Simulation summary

With DFT (r2SCAN), we obtain for N2 Ti5(3 1 -1) [C2/c, monoclinic] a surface energy of 2.52 J/m². With DFT (r2SCAN), we obtain for ordered Rb0.5K0.5Cl(10-17) [R-3m, rhombohedral] a surface energy of 0.23 J/m². With r2SCAN+rVV10, we obtain for wurtzite-derived Mg2PN3(1 0 0) a surface energy of 1.68 J/m². Calculations on the (116) surface of B2AsP [I-42d] with DFT (r2SCAN) (remark: may be polar) yield a surface energy of 1.84 J/m². With DFT (r2SCAN), we obtain for Al5 B1 O9(0 1 1) [Cmc21, orthorhombic] (remark: may be polar) a surface energy of 1.64 J/m². Calculations on the (001) surface of β-MgAgSb [P4/nmm] with DFT (r2SCAN) yield a surface energy of 0.42 J/m². Calculations on Al3 Ba1 Ni2(10-10) [P6/mmm, hexagonal] (spin-unpolarized) with DFT (r2SCAN) yield a surface energy of 0.90 J/m². Calculations on the (10-2) surface of Fe6GaAl5 [C2/m] with DFT (r2SCAN) yield a surface energy of 1.66 J/m². Calculations on In1 Pr1 Rh1(20-21) [P-62m, hexagonal] with DFT (r2SCAN) yield a surface energy of 1.11 J/m². Calculations on the (-121) surface of Ga11RuSe30 [P1] with r2SCAN+rVV10 (remark: may be polar) yield a surface energy of 0.27 J/m². Calculations on La1 Pr3(1 0 0) [I4/mmm, tetragonal] with DFT (r2SCAN) yield a surface energy of 0.79 J/m². Calculations on In2 Pb1 Y1(1 0 1) [P4/mmm, tetragonal] with DFT (r2SCAN) yield a surface energy of 0.71 J/m². Calculations on the (212) surface of YZrRu2 [P4/mmm] with r2SCAN+rVV10 yield a surface energy of 2.38 J/m². With DFT (r2SCAN), we obtain for N2 Ti3 Zn1(0001) [P63/mmc, hexagonal] a surface energy of 1.92 J/m². Calculations on the (103) surface of Ag2MgGeTe4 [I-4] with r2SCAN+rVV10 yield a surface energy of 0.46 J/m². Calculations on Mg1 Ni8 Zr3(01-12) [R3m, rhombohedral] (spin-unpolarized) with DFT (r2SCAN) yield a surface energy of 2.12 J/m². Calculations on the (211) surface of Ti4Ni4Ge7 [I4/mmm] (no spin) with DFT (r2SCAN) yield a surface energy of 1.51 J/m². With DFT (r2SCAN), we obtain for the (110) surface of Li2PtGa [F-43m] a surface energy of 1.00 J/m². With DFT (r2SCAN), we obtain for Bi1 Ce1 In2(1 1 1) [P4/mmm, tetragonal] a surface energy of 0.55 J/m². Calculations on Ag7 Cd16 Ga8 S32 Tl1(1 0 0) [Cm, monoclinic] with DFT (r2SCAN) yield a surface energy of 0.40 J/m². Calculations on the (411) surface of V5Si3 [I4/mcm] with DFT (PBEsol) yield a surface energy of 2.79 J/m². With DFT (r2SCAN), we obtain for Ag2 Ga5 Mg4(3 0 -1) [P2/m, monoclinic] a surface energy of 0.77 J/m². Calculations on Fe3 Mn13(1 1 1) [Amm2, orthorhombic] with DFT (r2SCAN) yield a surface energy of 1.77 J/m². Calculations on Al2 C2 Hf1 Nb3(0001) [P63/mmc, hexagonal] with DFT (r2SCAN) yield a surface energy of 2.31 J/m².